First-principles data

When rhombohedral AlSi₃N₅ (#160) is calculated with r2SCAN meta-GGA, the density is 3.42 g/cm³, the energy above competing phases is 173 meV/atom and the cohesive energy is 5.80 eV/atom.
When monoclinic Ga₂MoO₅ (#15) is calculated with r2SCAN meta-GGA, the density is 6.45 g/cm³, the energy above competing phases is 33 meV/atom, the cohesive energy is 5.25 eV/atom and the states at Fermi level is 0.07 per eV per atom.
We ran r2SCAN meta-GGA on orthorhombic Sr₂LaGaS₅ (#62) and found that its density is 3.57 g/cm³, its energy above competing phases is 148 meV/atom and its cohesive energy is 4.70 eV/atom.
We ran r2SCAN meta-GGA on trigonal BeGa₂SiN₄ (#156) and found that its density is 4.77 g/cm³, its energy above competing phases is 240 meV/atom and its cohesive energy is 4.95 eV/atom.
When SrGaS3 (Cmmm) is calculated with r2SCAN meta-GGA, the density is 3.72 g/cm³, the energy above competing phases is 182 meV/atom and the cohesive energy is 3.98 eV/atom.
We ran r2SCAN meta-GGA on orthorhombic Mn₃RuIr₂Si₃ (#38) and found that its density is 9.75 g/cm³, its energy above competing phases is 32 meV/atom, its cohesive energy is 5.54 eV/atom and its states at Fermi level is 0.29 per eV per atom.
We ran r2SCAN meta-GGA on tetragonal CeTiGe₂ (#123) and found that its density is 6.47 g/cm³, its energy above competing phases is 174 meV/atom, its cohesive energy is 4.72 eV/atom and its states at Fermi level is 0.84 per eV per atom.
We ran r2SCAN meta-GGA on CaScCF (P4/mmm) and found that its density is 3.47 g/cm³, its cohesive energy is 5.36 eV/atom and its states at Fermi level is 0.109 per eV per atom.
We ran r2SCAN+rVV10 on monoclinic Bi₂MnHfS₆ (#14) and found that its density is 6.11 g/cm³, its energy above competing phases is 28 meV/atom and its cohesive energy is 4.33 eV/atom.
We ran r2SCAN meta-GGA on orthorhombic CaAg₄MgO₄ (#20) and found that its density is 5.91 g/cm³, its energy above competing phases is 44 meV/atom and its cohesive energy is 3.96 eV/atom.
When cubic PtAlSi (#216) is calculated with r2SCAN meta-GGA, the density is 8.52 g/cm³, the energy above competing phases is -30 meV/atom, the cohesive energy is 5.44 eV/atom and the states at Fermi level is 0.30 per eV per atom.
We ran r2SCAN+U+rVV10 on orthorhombic Ti₂SnO₄ (#44) and found that its density is 5.06 g/cm³, its energy above competing phases is 48 meV/atom and its states at Fermi level is 0.23 per eV per atom.
We ran r2SCAN+rVV10 on CuPtS2 (P-3m1) (no spin) and found that its density is 8.44 g/cm³, its cohesive energy is 4.20 eV/atom and its states at Fermi level is 0.386 per eV per atom.
When trigonal LaInGa₂O₆ (#162) is calculated with r2SCAN meta-GGA, the density is 5.96 g/cm³, the energy above competing phases is 280 meV/atom and the cohesive energy is 5.11 eV/atom.
When monoclinic YFeAsO₆ (#14) is calculated with r2SCAN+U+rVV10, the density is 5.09 g/cm³ and the energy above competing phases is 74 meV/atom.
When tetragonal Ti₂Se (#129) is calculated with r2SCAN meta-GGA, the density is 5.08 g/cm³, the energy above competing phases is 73 meV/atom, the cohesive energy is 4.82 eV/atom and the states at Fermi level is 0.61 per eV per atom.